- Ni3Sn2Sb2 (C2/m), on the lattice of Ni3Sn2Bi2: r2SCAN density of states within about 0.2 eV of the Fermi level 0.440 states/eV per atom
- orthorhombic PtSi: LDA density of states within about 0.2 eV of the Fermi level 0.236 states/eV per atom
- V2O5 (I4/mmm, #139): PBEsol density of states within about 0.2 eV of the Fermi level 0.295 states/eV per atom
- Co2AlSi2 (P-3m1, #164): PBEsol density of states within about 0.2 eV of the Fermi level 0.289 states/eV per atom